Calculated properties

Q: What does harmonic transition-state theory on r2SCAN+rVV10//rev-vdW-DF2 give for the reaction Co(CO)4* + O* → Co(CO)3* + CO2* on Co(0001) (remark: the same calculation in rev-vdW-DF2 missed its lab check on barriers; a ligand is bound by another atom than usual; its magnetic state may differ from rev-vdW-DF2's; a lower path, on which other bonds change too, may exist; only an estimate, as no saddle converged)?
A: The log10 of the forward rate constant in s⁻¹ at 200 °C, per site at unit coverages is -7.2, the log10 of the forward rate constant in s⁻¹ at 300 °C, per site at unit coverages is -3.6, the log10 of the forward rate constant in s⁻¹ at 400 °C, per site at unit coverages is -1.1 and the log10(k_rev/s⁻¹) at 300 °C, per site at unit coverages is 1.8.

Task: estimate the r2SCAN+rVV10 on rev-vdW-DF2 geometries result for an ordered monolayer of the thiol C11H24OS (R-SH → RS* + ½ H2, R = 11-hydroxyundecyl) on clean Ag(111) (4.63 molecules per square nanometre, with 1 in the computational cell) (remark: not checked against measurements).
Answer: work function of the bare surface 4.53 eV

Q: What does HSE06 ΔSCF on r2SCAN geometries give for a complex of zirconium-site strontium and oxygen-site carbon in monoclinic ZrO2 (charge 0, on the O site with 3 Zr at 2.05 to 2.16 Å, atom: Zr with 6 O at 1.96 to 2.33 Å and 1 C at 2.18 Å, 2.2 Å from the defect) (remark: such values missed their lab check, which had only other elements)?
A: The Zr 3d BE shift vs. pristine crystal is -0.92 eV.

Task: estimate the LAK on r2SCAN geometries result for an O atom (bonded to 3 In at 2.00 to 2.12 Å) in amorphous In-Zn oxide (In:Zn = 5:1) (defect-free, quenched sample 6) (remark: such values missed their lab check; a learned potential made the glass).
Answer: ¹⁷O quadrupole coupling C_Q (eQV_zz/h) 3.29 MHz

Q: What does RPBE//r2SCAN+rVV10 give for the etch step (*NH)2(*O)SiF + HF(g) + NH3(g) → (*NH)2SiF2 + *OH + NH3(g) (HF breaking the Si-O back bond, with NH3 as the proton's relay; NH in place of two of the site's O neighbours) on hydroxylated α-cristobalite SiO2(101) (4.9 OH/nm², single silanols) (cell area 1.63 nm²) (remark: r2SCAN+rVV10 missed its lab check on barriers; a higher saddle may lie on the way; a proton is already shared or passed in the adsorbed state; the saddle covers only a later part of the step)?
A: The intrinsic activation barrier (referenced to the adsorbed reactants) is 1.35 eV.

Q: What does ωB97X-D3(BJ) give for gaseous YCl2(OtBu) (name: (tert-butoxo)dichloroyttrium)?
A: The Y(center)–Cl(ligand) distance is 2.467 Å, the Y–O separation is 1.977 Å, the θ(Cl–Y–Cl) is 124 deg and the Cl-Y-O bond angle is 118 deg.

Task: estimate the PBEsol on r2SCAN geometries result for niobium at an interstitial site in Ti2CN (I4_1/amd, No. 141) (ordered phase of the alloy) (remark: not checked against measurements; it pushes an atom of Ti off its site).
Answer: solution energy of Nb relative to bulk Nb 8.98 eV

Q: What does r2SCAN+rVV10 give for the reaction Y-O + NH3 → Y-NH2 + H-O of one molecule with one Y-O bond in Y2O3 in non-crystalline form (at the barrier top, for one 2.19 Å bond chosen for a low TS, joining the attacked Y (6 O neighbours) and the leaving O (3 Y neighbours, at 113° and 124° to the bond)) (remark: a learned potential made the glass; other bonds change too; the attacked bond doesn't fully break)?
A: The net Bader charge of the yttrium atom under attack is 2.19 e, the partial charge (Bader) on the leaving O is -1.43 e, the atoms-in-molecules (AIM) net charge of the molecule's nitrogen is -1.44 e and the partial charge (Bader) on the transferred H is 0.57 e.

Q: What does r2SCAN+rVV10 give for a Hf atom (bonded to 4 Cl, and to O of the surface) of intact adsorbed HfCl4 on bare (111) surface of cubic bixbyite In2O3 (adsorbate coverage of 0.56 per nm²) (remark: partly dissociated, with a bond stretched by over 18%; at best metastable, as a reacted form is lower)?
A: The shortest Hf–Cl bond length is 2.32 Å, the max. Hf-Cl bond distance is 2.88 Å, the adsorbate–surface Hf–O bond length is 1.96 Å and the height h above the top non-H atom of the adsorbate-free slab is 2.1 Å.

Task: estimate the RPBE result for boundary diffusion of C along the commensurate (coincidence) Ir(111)/3C-SiC(111) interface, Si termination (surface cell ratio 4:3, misorientation 30°, ε1 = 1.9% and ε2 = 1.9% in SiC) (remark: the same calculation in r2SCAN missed its lab check; an idealized interface).
Answer: C interstitial migration barrier along [-101] 1.22 eV and C interstitial migration barrier along [1-21] 1.22 eV

Task: estimate the harmonic transition-state theory on RPBE//rev-vdW-DF2 result for RuCl2(CO)3* → RuCl2(CO)2* + CO* on Al-terminated RuAl(100) with 1.9 CH3CH(CH2)CH3 nm⁻² preadsorbed (supercell area of 1.07 nm²) (remark: it may split as it lands; may be too fast, as any rise to the separated fragments isn't counted).
Answer: log10(kf/s⁻¹) at 200 °C -3.3, log10(kf/s⁻¹) at 300 °C -0.8 and log10(kf/s⁻¹) at 400 °C 1.0

Q: What does detailed balance with unit sticking on r2SCAN+rVV10//rev-vdW-DF2 give for adsorbed C2H6 on the Al-terminated ZrAl3(110) slab in the D0₂₃ structure (remark: the same calculation in rev-vdW-DF2 missed its lab check on binding energies)?
A: The log10(k_des/s⁻¹) at 200 °C is 11.8, the log10(k_des/s⁻¹) at 300 °C is 12.0 and the log10(k_des/s⁻¹) at 400 °C is 12.1.

Task: estimate the r2SCAN on r2SCAN+rVV10 geometries result for an N atom (bonded to 2 C, and to Ga of the surface) of intact adsorbed pyridine on β-Ga2O3 (010) surface without adsorbates (adsorbate coverage of 0.73 per nm²) (remark: the surface is metastable, as it has a lower form).
Answer: ground-state q_Bader(N) -1.35 e

Task: estimate the r2SCAN+rVV10 result for octafluorocyclobutane adsorbed on θ-TaN(0001), with a full layer of NH in the places of the next N (coverage 1.12 × 10¹⁴ cm⁻², molecular state) (remark: an idealized termination).
Answer: shortest nonbonded F···H distance between adsorbate F and surface H 2.40 Å

Task: estimate the r2SCAN+rVV10 result for atomic N adsorbed on bare tetragonal W2N(001), of the β-Mo2N type (coverage 0.68 per nm²) (remark: this method missed its lab check; the surface is metastable, as it has a lower form).
Answer: adsorbate binding energy Eb (more negative = stronger binding) -5.86 eV and E(adsorbate/surface) − E(surface) − ½E(N2) -1.07 eV

Q: What does harmonic transition-state theory on r2SCAN+rVV10//rev-vdW-DF2 give for the reaction Mo(NH2)I4* → MoI4* + NH2* on Mo/N-terminated β-Mo2N(001) (remark: the same calculation in rev-vdW-DF2 missed its lab check on barriers; close to its periodic image, so may depend on the cell's size; only an estimate, as no saddle converged; a reactant or product has no intact minimum; further bonds break past the saddle)?
A: The log10(kf/s⁻¹) at 200 °C is 5.9, the log10(kf/s⁻¹) at 300 °C is 7.3 and the log10(kf/s⁻¹) at 400 °C is 8.2.

Task: estimate the CCSD(T)//ωB97X-D3(BJ) result for the gas-phase insertion reaction of SiHCl with Pt(CH3)2(CO)2 giving Pt(SiHClCH3)(CH3)(CO)2 (remark: the same calculation in ωB97M-V missed its lab check on transition metals' reaction enthalpies).
Answer: molar reaction enthalpy ΔrH at T = 298 K -285.1 kJ/mol

Q: What does r2SCAN with HSE06 band edges give for indium-site platinum in InAl7N8 (Cm, No. 8) (ordered alloy, chemical potentials vs. elemental references: -1.88 eV (Pt), 0 eV (In)) (remark: not checked against measurements)?
A: The ΔEf(q = +2) with the Fermi energy at the VBM is 3.37 eV, the ΔEf(q = +1) with the Fermi energy at the VBM is 4.26 eV, the ΔEf(q = 0) with the Fermi energy at the VBM is 5.92 eV, the ΔEf(q = -1) with the Fermi energy at the VBM is 8.79 eV, the ΔEf(q = -2) with the Fermi energy at the VBM is 12.45 eV and the defect formation energy E^f for a mid-gap Fermi level is 5.92 eV.

Task: estimate the r2SCAN ΔSCF on r2SCAN+rVV10 geometries result for a surface Al atom (bonded to F and 3 N; 1.7 Å below the adsorbate-free surface's top heavy atom; one of 2 alike) beside reacted InMe3 (split into C2H6In (on Al and F) and CH3 (on Al)) on AlN(0001) with 0.75 F per top-layer Al atom (adsorbate coverage of 1.00 per nm²) (remark: its lab check passed, but had no case like this; the slab has an unscreened polarization field; other products may be lower).
Answer: relaxation contribution to the Al 2p3/2 chemical shift with respect to the substrate peak 0.43 eV

Q: What does DFT-r2SCAN give for interstitial palladium diffusion in Ti (P6_3/mmc, No. 194) (remark: this method missed its lab check; a lower path may be missing)?
A: The highest saddle-point energy relative to the substitutional solute is 2.42 eV.

Task: estimate the DD-RSH-CAM result for aluminum-site platinum in luzonite Ga3AlAs4 (P-43m, No. 215) (ordered phase of the alloy).
Answer: nearest-neighbour distance dNN of Pt (neighbour: As), charge +2 2.41 Å, off-center distance of the Pt dopant, charge state +2 0.08 Å, nearest-neighbour distance dNN of Pt (neighbour: As), charge +1 2.40 Å, off-center distance of the Pt dopant, charge state +1 0.24 Å, nearest-neighbour distance dNN of Pt (neighbour: As), charge 0 2.40 Å and off-center distance of the Pt dopant, charge state 0 0.22 Å

Task: estimate the RPBE//rev-vdW-DF2 result for the reaction Hf(CH3O)(MeCp)2(CH3)* + H* → Hf(MeCp)2(CH3)* + CH3OH* on Hf/N-terminated HfN(100) (remark: this method puts whole depositions too far uphill).
Answer: reaction energy for separately adsorbed reactants and products 1.72 eV

Q: What does r2SCAN+rVV10//rev-vdW-DF2 give for the dissociation of adsorbed CH3OH into adsorbed CH2OH and H on CO-precovered Mo(110) (7.1 CO per nm²) (supercell area of 1.12 nm²) (remark: the same calculation in rev-vdW-DF2 missed its lab check on clean surfaces' barriers)?
A: The transition-state energy relative to the adsorbed reactant is 0.71 eV, the reverse activation energy relative to the separately adsorbed products is 0.86 eV and the transition-state destabilisation relative to the clean surface, both energies referenced to the gas (positive = less stable) is -0.31 eV.

Q: What does DFT-r2SCAN give for ZrN (Fm-3m, No. 225) (compression ∥ [110], all other σij = 0) (remark: past the first instability in r2SCAN)?
A: The volumetric strain (expansion positive) under 30% compressive strain is -13.1 %.